VMn4CoAl2 (R3m, rhombohedral) was studied in r2SCAN, where its net spin moment equals 0.26 μB per atom. FeGe2AsO8 (Cmmm, orthorhombic) was studied in r2SCAN+U, where its net spin moment equals 0.00 μB per atom. Within r2SCAN+U, Fr2CdNiF6 (P63/mmc) (remark: the magnetic order is undecided) is found to have a net spin moment of 0.00 μB per atom. Within r2SCAN, La8PbC (P-31m, trigonal) is found to have a net spin moment of 0.00 μB per atom. Lu2CuTiO6 (Pmc21, orthorhombic) was studied in r2SCAN+U, where its net spin moment equals 0.00 μB per atom. Within r2SCAN, Ba2LaSbO6 (R-3, rhombohedral) is found to have a net spin moment of 0.00 μB per atom. Within PBE, KReO3 (Pm-3m, cubic) is found to have a net spin moment of 0.00 μB per atom. Within r2SCAN, Cs3LaF6 (Fm-3m) is found to have a net spin moment of 0.00 μB per atom. Within r2SCAN, Ca2Re2Si2B (I4/mmm, tetragonal) is found to have a net spin moment of 0.00 μB per atom. Within PBE, AgScO2 (P63/mmc, hexagonal) is found to have a net spin moment of 0.00 μB per atom. V2FePd3 (Cmmm, orthorhombic) was studied in r2SCAN, where its net spin moment equals 0.00 μB per atom. Within r2SCAN, BeZr2N3F (P21) is found to have a net spin moment of 0.00 μB per atom. pyrite-type GeO2 was studied in HSE06, where its net spin moment equals 0.00 μB per atom. FePbAs (Pmma, orthorhombic) was studied in r2SCAN, where its net spin moment equals 0.00 μB per atom. Li6MgMoO6F2 (Fm-3m, cubic) was studied in r2SCAN, where its net spin moment equals 0.00 μB per atom. Na2NiO2 (Immm, orthorhombic) was studied in PBE, where its net spin moment equals 0.00 μB per atom. Within r2SCAN+U, IrVF6 (R-3, rhombohedral) (remark: the magnetic order is undecided) is found to have a net spin moment of 0.00 μB per atom. pyrite-type PtBi2 (Pa-3, cubic) was studied in PBE, where its net spin moment equals 0.00 μB per atom. Within r2SCAN, UTa4C2N3 (P63mc, hexagonal) is found to have a net spin moment of 0.00 μB per atom. Within HSE06, Be2SiO4 (I-42d, tetragonal) is found to have a net spin moment of 0.00 μB per atom. Within r2SCAN+U, SrCaMn2O6 (P312) is found to have a net spin moment of 0.00 μB per atom. Within r2SCAN+U, SrMoSiO5 (C2/c, monoclinic) is found to have a net spin moment of 0.00 μB per atom. Within r2SCAN, Ta2MnCo3Ir2 (Fmmm, orthorhombic) is found to have a net spin moment of 0.68 μB per atom. MnPt3O4 (Cmmm) was studied in r2SCAN+U, where its net spin moment equals 0.00 μB per atom.